Task: estimate the r2SCAN result for CrGa₂Sc₆ [P-62m, #189].
Answer: mean Bader atomic volume of scandium 14.5 Å^3, mean Bader atomic volume of chromium 36.9 Å^3 and mean Bader atomic volume of gallium 33.9 Å^3

Q: What does r2SCAN give for CPt₂Sc₆ [P2₁/c, #14]?
A: The mean Bader atomic volume of scandium is 12.7 Å^3, the mean Bader atomic volume of platinum is 38.0 Å^3 and the mean Bader atomic volume of carbon is 17.0 Å^3.

Task: estimate the r2SCAN result for Au₃CuSc₄ [R-3m, #166].
Answer: mean Bader atomic volume of scandium 11.1 Å^3, mean Bader atomic volume of copper 20.9 Å^3 and mean Bader atomic volume of gold 28.5 Å^3

Q: What does r2SCAN+rVV10 give for Rb₃S₄Sb [Pnma, #62]?
A: The mean Bader atomic volume of rubidium is 28.9 Å^3, the mean Bader atomic volume of antimony is 18.8 Å^3 and the mean Bader atomic volume of sulfur is 37.6 Å^3.

Task: estimate the r2SCAN+U result for Na2SrPuBr8 [P2/m].
Answer: mean Bader atomic volume of sodium 10.2 Å^3, mean Bader atomic volume of strontium 20.2 Å^3, mean Bader atomic volume of plutonium 19.4 Å^3 and mean Bader atomic volume of bromine 43.8 Å^3

Q: What does r2SCAN give for In₃N₃Sc₂Zr₄ [C2/c, #15]?
A: The mean Bader atomic volume of scandium is 10.8 Å^3, the mean Bader atomic volume of zirconium is 15.1 Å^3, the mean Bader atomic volume of indium is 29.0 Å^3 and the mean Bader atomic volume of nitrogen is 13.3 Å^3.

Task: estimate the r2SCAN result for SrY3V4O16 [P-4m2].
Answer: mean Bader atomic volume of strontium 14.8 Å^3, mean Bader atomic volume of yttrium 12.3 Å^3, mean Bader atomic volume of vanadium 7.5 Å^3 and mean Bader atomic volume of oxygen 15.6 Å^3

Task: estimate the r2SCAN result for C₂GeZnZr₄ [P-6m2, #187].
Answer: mean Bader atomic volume of zirconium 14.0 Å^3, mean Bader atomic volume of zinc 24.8 Å^3, mean Bader atomic volume of germanium 24.5 Å^3 and mean Bader atomic volume of carbon 14.7 Å^3

Task: estimate the r2SCAN+U result for Fr2CeAgI6 [Fm-3m].
Answer: mean Bader atomic volume of francium 49.8 Å^3, mean Bader atomic volume of silver 20.8 Å^3, mean Bader atomic volume of cerium 22.1 Å^3 and mean Bader atomic volume of iodine 53.4 Å^3

Q: What does r2SCAN give for Hf4CoSi [P4/mcc]?
A: The mean Bader atomic volume of hafnium is 17.5 Å^3, the mean Bader atomic volume of cobalt is 18.3 Å^3 and the mean Bader atomic volume of silicon is 21.1 Å^3.

Q: What does r2SCAN+rVV10 give for AgHgBrF2 [P21/m]?
A: The mean Bader atomic volume of silver is 19.6 Å^3, the mean Bader atomic volume of mercury is 20.1 Å^3, the mean Bader atomic volume of bromine is 29.4 Å^3 and the mean Bader atomic volume of fluorine is 12.6 Å^3.

Task: estimate the r2SCAN result for Rh₂Sb₂Sr [C2/m, #12].
Answer: mean Bader atomic volume of strontium 19.6 Å^3, mean Bader atomic volume of rhodium 22.1 Å^3 and mean Bader atomic volume of antimony 25.9 Å^3

Q: What does r2SCAN give for MgNbNi2Sn2 [R3m]?
A: The mean Bader atomic volume of magnesium is 6.1 Å^3, the mean Bader atomic volume of niobium is 16.0 Å^3, the mean Bader atomic volume of nickel is 18.0 Å^3 and the mean Bader atomic volume of tin is 25.3 Å^3.

Q: What does r2SCAN give for EuRh₂ [Fd-3m, #227]?
A: The mean Bader atomic volume of europium is 17.3 Å^3 and the mean Bader atomic volume of rhodium is 18.7 Å^3.

Q: What does r2SCAN+rVV10 give for BiCl₁₄Rb [P1, #1]?
A: The mean Bader atomic volume of rubidium is 28.9 Å^3, the mean Bader atomic volume of bismuth is 22.3 Å^3 and the mean Bader atomic volume of chlorine is 28.9 Å^3.

Q: What does r2SCAN give for CuNi₅Te₈ [F-43m, #216]?
A: The mean Bader atomic volume of copper is 16.6 Å^3, the mean Bader atomic volume of nickel is 13.2 Å^3 and the mean Bader atomic volume of tellurium is 28.3 Å^3.